First-principles data

DFT-r2SCAN predicts that an In atom (with a share of the trapped electrons; neighbours O at 2.32, 2.37 and 2.51 Å; nearest metal Zn at 3.05 Å; 3.56 Å from the defect) at interstitial H (charge -1; as a hydroxyl; nearest metals Ga at 2.4 Å, In at 2.6 Å, Ga at 2.7 Å, Zn at 2.8 Å and In at 3.3 Å) in amorphous form of InGaZnO4 (remark: not checked against measurements; a learned potential made the glass; it may ionize in a larger cell; metals trap two of the electrons, and in HSE06 such forms are almost never as stable as charge +1; without the cell's charged background, about 0.2 eV higher per unit of positive charge; with the core hole its sign may differ) has an In 1s BE shift (initial state only) vs. mean In BE of the defect-free film of 0.28 eV and a change in the atom's initial-state In 1s binding energy on introducing the defect of -0.37 eV.
DFT-PBEsol gives interstitial N at the Σ5 (210)[001] STGB in L1_2-ordered Al3Sc (one solute atom per 1.12 nm²) (remark: not checked against measurements) a Rice-Wang change in work of separation per solute atom, solute left in its as-cleaved position (negative if embrittling) of -0.07 eV.
DFT-r2SCAN gives Si on Mo's site paired with one Mo vacancy in Mo5Si3 in I4/mcm (remark: this method missed its lab check on diffusion in compounds; a lower path may exist) an E_m in the basal plane of 4.15 eV, an activation energy for diffusion in the basal plane (formation + migration), stoichiometric crystal at 300 °C of 7.18 eV and an activation energy for basal migration, measured from the lowest-lying metastable configuration on the path of 3.87 eV.
r2SCAN+rVV10 gives TaF5 adsorbed on bare Ru(0001) (coverage 0.99 per nm², intact) a min. d(Ta–Ru), adsorbate Ta to surface Ru of 2.69 Å, a min. d(F–Ru), adsorbate F to surface Ru of 2.15 Å and a largest Ta-F bond length change, adsorbed minus free molecule of 0.156 Å.
transition-state theory on rev-vdW-DF2//r2SCAN+rVV10 predicts that the reaction Hf-N-H* + AlMe3 → Hf-N-AlMe2* + CH4 (next cycle's ligand exchange; following N-H* + HfCl4 → N-HfCl3* + HCl and then N-HfCl3* + NH3 → N-HfCl2(NH2)* + HCl and then N-HfCl2(NH2)* + NH3 → N-HfCl(NH2)2* + HCl and then N-HfCl(NH2)2* + NH3 → N-Hf(NH2)3* + HCl; the grafted Hf is bonded to one N and two NH2 of the surface) on β-Si3N4(0001) surface with 6.0 NH2/nm² and 6.0 NH/nm² (1.50 nm² cell) (remark: r2SCAN+rVV10 missed its lab check on barriers) has a decadic logarithm of the rate per available site in 1/s, from the gas phase over the barrier, at 1 Torr and 400 °C of 2.2, a log10 k_ads→TS (k in s⁻¹) at 100 °C of -3.1, a log10 k_ads→TS (k in s⁻¹) at 200 °C of 0.2, a log10 k_ads→TS (k in s⁻¹) at 300 °C of 2.3 and a log10 k_ads→TS (k in s⁻¹) at 400 °C of 3.8.
DFT-r2SCAN predicts that the argon interstitial in bixbyite In2O3 has an Ar–O nearest-neighbour bond length for charge 0 of 2.49 Å.
r2SCAN+rVV10 gives the reaction Al* + 3 F* + 2 Sn(acac)2(g) → Al vacancy + AlF(acac)2(g) + 2 SnF(acac)(g) at a top Al atom (originally bonded to 3 F and 3 O) on fluorinated (0001)-oriented alpha-phase Al2O3, fluorine areal density 10.2×10¹⁴ cm⁻² (in a rebuilt form of the surface, 1.37 nm² cell) (remark: this method missed its lab check on which materials etch; the starting site has a lower form; the surface has many rebuilt forms, and lower ones may exist) a ΔE_rxn per atom removed (overall reaction) of 3.16 eV.
RPBE//rev-vdW-DF2 predicts that the reaction CHNH2* → CHNH* + H* on Si-terminated NbSi2(10-12) (remark: not checked against measurements; the surface itself rearranges) has a Δ_rE for separately adsorbed species of -0.35 eV.
r2SCAN on HSE06 geometries gives a complex of carbon substituting for oxygen and the hydrogen interstitial in monoclinic HfO2 (charge 0, spin 1/2, on the O site with 3 Hf at a mean 2.08 Å, about C1 symmetry, nucleus: O with 4 Hf at 2.15 to 2.26 Å, 2.86 Å from the atom with the most spin) (remark: this charge is never the stable one; in a test radical the isotropic part was over 25% off the all-electron value) a ¹⁷O isotropic hyperfine coupling constant of -15.8 MHz and an A_dip(¹⁷O) (A∥ = A_iso + 2A_dip) of -4.98 MHz.
DFT-r2SCAN gives a manganese-vacancy complex in body-centered cubic Mo (in the lowest form on its migration path) (remark: a rival form or path lies close; the same calculation in PBEsol missed its lab check) a trace of the relaxation volume tensor of -7.1 Å³.
DFT-HSE06 predicts that interstitial H in amorphous Ga-Zn-O with an Ga/Zn atomic ratio of 5/1 (mean over sites) (remark: a learned potential made the glass; probably too shallow; leaves out levels buried in the valence band, so may be too shallow) has a Kohn-Sham eigenvalue of the occupied H state minus E_CBM (q = -1) of -2.79 eV.
HISS predicts that silver substituting for titanium in rutile TiO2 in P42/mnm, no. 136 (net spin 1 μB at charge 0 and 0 μB at charge -1, in a metastable form at charge 0) (remark: the spin is unsure; depends on the cell's size; such barriers missed their lab check, and real ones can be far lower) has a Marcus activation energy for electron capture by the defect in charge state 0 of 1.26 eV.
DFT-PBEsol gives Mn-for-Ti substitution at the coherent TiSi2(C54)(001)/O-terminated SiO2(α-quartz)(0001) interface (one solute atom per 0.59 nm², matched at 1:1 surface cells, rotated by 0.1°, SiO2 strained by -2.9% and -3.4%, with a the shortest axis and c the longest) (remark: the same calculation in r2SCAN missed its lab check; an idealized interface, with no sites tried inside the SiO2; the fracture surfaces are metastable; the conductor would break within itself first; the bare oxygen-rich face may have a lower form) a solute-induced change in the work of separation per solute atom in the Rice-Wang model, solute on the TiSi2 side after fracture (negative = embrittling) of -0.47 eV.
DD-PBE0 on HSE06 geometries predicts that a complex of tin substituting for silicon and an oxygen vacancy in α-quartz SiO2 (charge +1, spin 1/2, about C1 symmetry) (remark: this charge is never the stable one) has an integrated spin density summed over all O sites of 0.34 electrons, an integrated spin density summed over all Si sites of 0.01 electrons and an integrated spin density summed over all Sn sites of 0.65 electrons.
ωB97X-D3(BJ) predicts that the product complex of the gas-phase ligand exchange MoO2Br2 + AlH3 → MoH(O)2Br + AlH2Br (singlet) has a molar entropy at 298 K and 1 bar referenced to the isolated reactants of -148.2 J/(mol K), an internuclear distance R(O–Al) of the additional bond between the two reactant fragments of 1.81 Å, an O–Al Mayer BO (additional inter-reactant bond) of 0.74 and a sum of Hirshfeld charges on the atoms of the first reactant of 0.00 e.
transition-state theory on r2SCAN+rVV10 gives pentakis(dimethylamido)tantalum adsorbed on a full inhibitor layer of acetylacetone (enol) (bound by Hacac → C5H7O2* + ½ H2; 2.7 per nm²) on bare W(110) (1.48 nm² cell) (remark: not checked against measurements; with estimated vibrations) an activation energy of non-dissociative desorption at 250 °C (Arrhenius) of 0.72 eV, a log10 of the prefactor of molecular desorption in s⁻¹ at 250 °C of 19.6, a log10 of the molecular desorption rate constant in s⁻¹ at 150 °C of 11.0 and a log10 of the molecular desorption rate constant in s⁻¹ at 250 °C of 12.7.